## V₇Ta₃Si₆(001) slab [Cm, #8]
r²SCAN results
surface formation energy: 2.74 J/m2

## PtTi₆Sb(100) slab [Pm3̄, #200]
r²SCAN results
surface formation energy: 1.81 J/m2

## YCsSe₂(101̄7) slab [R3̄m, #166]
r²SCAN results
surface formation energy: 0.37 J/m2

## Ag₃La₂₀NaS₃₂(110) slab [I4̄, #82]
r²SCAN results
surface formation energy: 0.62 J/m2

## Y₃Si₂(001) slab [P4/mbm, #127]
r²SCAN results
surface formation energy: 1.33 J/m2

## ZnSn2As3 [Cc], (010) surface
r²SCAN results
surface formation energy: 0.27 J/m2

## Ga₂AuZr(100) slab [P4/mmm, #123]
GGA-PBEsol results
surface formation energy: 1.59 J/m2

## Sc2ZrCo [Pnma], (031) surface, no spin
GGA-PBEsol results
surface formation energy: 1.58 J/m2

## NbHfB₂(013) slab [Amm2, #38]
LDA results
surface formation energy: 3.26 J/m2

## Al₂Pd₁₃(12̄1) slab [P1̄, #2]
r²SCAN results
surface formation energy: 1.51 J/m2

## SrLi₂I₄(021) slab [Cmmm, #65]
r2SCAN+rVV10 results
remark: perhaps lowered by a distortion
surface formation energy: 0.25 J/m2

## Sb₂OF₈(011) slab [P2/c, #13]
r2SCAN+rVV10 results
surface formation energy: 0.16 J/m2

## ZnNiTb(101̄0) slab [P6̄2m, #189], no spin
r²SCAN results
surface formation energy: 1.39 J/m2

## ZnLa₃O(010) slab [Imma, #74]
r²SCAN results
surface formation energy: 0.88 J/m2

## In₂Y₄O(101̄) slab [P2₁/m, #11]
r²SCAN results
surface formation energy: 0.82 J/m2

## YLu₁₅O₁₆Se₈(010) slab [Cm, #8]
r²SCAN results
surface formation energy: 1.12 J/m2

## RbK2ScV2O8 [P-3m1], (0001) surface
r²SCAN results
remark: may be polar
surface formation energy: 0.81 J/m2

## CaPdCu [Pnma], (101) surface
r²SCAN results
surface formation energy: 0.86 J/m2

## rock-salt EuO(110) slab
r2SCAN+rVV10 results
surface formation energy: 1.17 J/m2

## Sn₃Zr₅Se(101̄2) slab [P6₃/mcm, #193]
r²SCAN results
surface formation energy: 1.41 J/m2

## CrSr₃N₃(101̄0) slab [P6₃/m, #176], no spin
r²SCAN results
surface formation energy: 0.84 J/m2

## Ti₃ScN₄(201) slab [Cmmm, #65]
r²SCAN results
surface formation energy: 1.46 J/m2

## WLiNa₃O₅(110) slab [P1̄, #2]
r²SCAN results
surface formation energy: 0.52 J/m2

## SnAlZr₄C₂(101̄1) slab [P6̄m2, #187]
r²SCAN results
surface formation energy: 1.84 J/m2